{"compound": "TaPt2Ni(100) slab", "space_group": "No. 59", "system": "t_film = 6.6 Å", "method": "SG4", "work function [eV]": 4.92}
{"compound": "thortveitite-type indium germanate", "space_group": "No. 12", "system": "Cu_Ge, substituted fraction x = 1/6", "lab value": "undoped In2Ge2O7 (C2/m): band gap 4.43 eV", "method": "HSE06 hybrid DFT", "computed widest gap near the Fermi level [eV]": 1.823, "computed gap between filled and empty levels [eV]": 1.823, "net spin moment of the cell [μB]": 1, "largest spin moment on one atom [μB]": 0.346}